ruthenium platinum nickel silicide (RuPt₂NiSi₄) (Pm)
functional: MACE-MPA-0 (machine-learned potential)
volume: 14 Å3/atom

Ga₄PAs₃ (P-4m2)
functional: AM05
volume: 22 Å3/atom

NbTi₃C₂Si₂ (Pmm2), +1% (010) biaxial strain
functional: DFT-PBEsol
volume: 14 Å3/atom

Dy₂MnRu intermetallic (P3c1)
functional: DFT-PBE
volume: 22 Å3/atom

gallium lutetium aluminum oxide (Ga₂LuAlO₆) (R3), -1% axial strain in the [0001] direction
functional: DFT-PBE
volume: 10 Å3/atom

cadmium zinc telluride (Cd₂ZnTe₃) (I-4m2), -1% (001) biaxial strain
functional: Stillinger-Weber (force field)
volume: 32 Å3/atom

ZrSiGe2 (P3m1)
functional: DFT (LDA)
volume: 24 Å3/atom

HfSSe (P3m1)
functional: SevenNet-l3i5+D3(BJ) (machine-learned potential)
volume: 23 Å3/atom